r2SCAN+rVV10 predicts that TlPmSiS4 (space group P21/m) has an average QTAIM charge of Tl of 0.70 e, an average QTAIM charge of Pm of 1.98 e, an average QTAIM charge of Si of 2.70 e and an average QTAIM charge of S of -1.35 e.
DFT-r2SCAN gives the lanthanum gold aluminum germanide La$_{3}$AuAl$_{3}$Ge$_{2}$ (space group #189) a L* (CIELAB colour) of 79, an a* coordinate in CIELAB color space of -1, a yellowness (b*) of 1 and a chroma (C*$_{ab}$) of 2.
DFT-r2SCAN gives the platinum indium germanide Pt$_{2}$InGe (space group #59) a ρλ along the worst axis of 16.7 ×10⁻¹⁶ Ω m².
DFT-HSE06 gives BaCuCl3 (space group P21/c) a theoretical energy band gap of 4.48 eV.
DFT-r2SCAN gives the Ru-Mo-Ga compound Ru$_{2}$MoGa (space group #225) an interband contribution to ε$_{2}$ at 3 eV of 42 and an interband contribution to ε$_{2}$ at 5 eV of 11.
DFT-r2SCAN gives the V-W-Pd compound VWPd$_{6}$ (space group #187) a magnetization of 0.14 T and a Fermi-level spin polarization of 11 %.
DFT-r2SCAN predicts that the Mg-Co-Zn compound MgCoZn$_{11}$ (space group #12) has a ρλ along the worst axis of 21.1 ×10⁻¹⁶ Ω m².
DFT-r2SCAN predicts that the strontium calcium tin oxide SrCaSn$_{2}$O$_{6}$ (space group #26) has a hole eff. mass (b direction) of 2.4 m_0, a m$_{h}$* (∥ a) of 2.8 m_0 and a hole effective mass along the c axis of 2.9 m_0.
DFT-r2SCAN gives the Y-Mn-Ga compound Y$_{2}$MnGa$_{8}$ (space group #123) a bulk modulus B of 74 GPa.
DFT-HSE06 predicts that the potassium lanthanum chloride K$_{3}$LaCl$_{6}$ (space group #14) has a theoretical smallest direct gap of 6.88 eV and a theoretical band gap including spin-orbit coupling of 6.80 eV.
DFT-r2SCAN gives the Hf-Zn-Al compound Hf$_{3}$Zn$_{2}$Al$_{3}$ (space group #63) an average QTAIM charge of Hf of 1.21 e, an average QTAIM charge of Zn of -1.93 e and an average QTAIM charge of Al of 0.08 e.
DFT-r2SCAN gives the Sc-Ag-Zn compound ScAgZn$_{2}$ (space group #225) a formation energy from the elements of -0.28 eV per atom.
DFT-r2SCAN predicts that the Y-Mg-Rh-In compound YMgRhIn$_{3}$ (space group #51) has an interband contribution to ε$_{2}$ at 3 eV of 13 and an interband contribution to ε$_{2}$ at 5 eV of 6.7.
DFT-r2SCAN gives the silver iridium fluoride AgIrF$_{7}$ (space group #62) a conduction-band density-of-states effective mass of 0.92 m_0, an electron effective density of states (Nc) at 300 K of 2.2e+19 cm^-3, an energy distance to the next-lowest conduction band with the same spin orientation of 0.25 eV, an effective mass of holes of 4.3 m_0, a density of states effective mass of holes of 9.0 m_0 and a valence-band effective DOS at 300 K of 6.7e+20 cm^-3.
DFT-r2SCAN predicts that the zirconium indium antimonide Zr$_{5}$InSb$_{3}$ (space group #193) has a reflectivity for light of wavelength 450 nm of 44 %, a reflectivity for light of wavelength 550 nm of 50 %, a reflectivity for light of wavelength 633 nm of 56 % and a reflectivity for light of wavelength 650 nm of 56 %.
r2SCAN+U gives monoclinic francium uranium fluoride (Fr2UF7) (space group C2/c) a volume per atom of 19.2 Å³ per atom.